Calculated properties

monoclinic HfO2 (P21/c), S on O's site next to interstitial N, charge -3, on the O site with 3 Hf at 2.04 to 2.14 Å, atom: N with 4 Hf at 2.06 to 2.16 Å and 3 O at 2.41 to 2.59 Å, part of the defect by HSE06 ΔSCF on r2SCAN geometries (remark: such values missed their lab check) -> core-level N 1s binding-energy shift (relative to N on O's site at charge -1) -0.63 eV
bare CoSi2(111), ending in a Si-Co-Si trilayer, N atom (bonded to H, C and Si) of intact adsorbed SiH2(NHtBu)2, coverage 0.91 per nm² by PBEsol ΔSCF on r2SCAN+rVV10 geometries (remark: not checked against measurements; at best metastable, as a reacted form is lower) -> core-level N 1s binding-energy shift (relative to N bonded to H, C and Si in gaseous SiH2(NHtBu)2, after adding the adsorbate-free surface's work function) -0.26 eV
atomistic model 2 of a layer of SiO2 on top of Si3N4, N atom (bonded to 3 Si at 1.69 to 1.97 Å; 2.0 Å from the defect's centre; 0.6 Å into the amorphous Si3N4 from the interface) at a Si dangling bond (backed by three N) (charge -1; 2.5 Å into the amorphous Si3N4 from the interface) in a stack by HSE06 ΔSCF (remark: atoms' shifts narrowly missed their lab check; one small model of the interface) -> core-level N 1s binding-energy shift (relative to the mean line inside the amorphous Si3N4 without the defect) -1.21 eV
α-cristobalite SiO2(101) slab terminated by 2.4 Me3SiO and 2.4 OH groups per nm² of surface, N atom (in a molecule with no bond to the surface; bonded to 2 C; accepting an H bond from O) of intact adsorbed pyridine, coverage = 0.61/nm2 by PBEsol ΔSCF on r2SCAN+rVV10 geometries (remark: not checked against measurements; one of several forms of this termination) -> core-level N 1s binding-energy shift (relative to N bonded to 2 C in gaseous pyridine) -0.13 eV